First-principles data

Ag6SeSF2 (No. 1)
functional: r2SCAN meta-GGA
remark: signs depend on the cell's orientation
piezoelectric constant e11: 0.06 C/m2
piezoelectric constant e12: -0.05 C/m2
piezoelectric constant e13: 0.10 C/m2
piezoelectric constant e14: 0.08 C/m2
piezoelectric constant e15: 0.04 C/m2
piezoelectric constant e16: -0.25 C/m2